First-principles data

According to r2SCAN+rVV10, harmonic, Nb3Te4Se2 (C2/m, #12) has a lowest Γ-point optical phonon frequency (r2SCAN, negative if imaginary) of 65 1/cm, an ω_max(Γ) (r2SCAN, no LO-TO splitting) of 280 1/cm, a lowest cell-doubling phonon frequency (r2SCAN, negative if imaginary) of 26 1/cm, a frequency of the leading phonon instability in r²SCAN (negative, 0 if no mode is unstable) of 0 1/cm, a maximum phonon wavenumber at the r2SCAN level of 289 1/cm and an average phonon frequency (r2SCAN) of 149 1/cm.